First-principles data

The (100) surface of NiPtSb4 (P2/m) (ending in half a plane of Pt over Sb) was studied in r²SCAN, where its surface energy per unit area equals 0.85 J m⁻². Within r²SCAN, a Zn₃PtLa(001) slab (Cmcm, orthorhombic) (terminated by a half layer of Zn, with LaPtZn beneath) is found to have a surface energy per unit area of 1.17 J m⁻².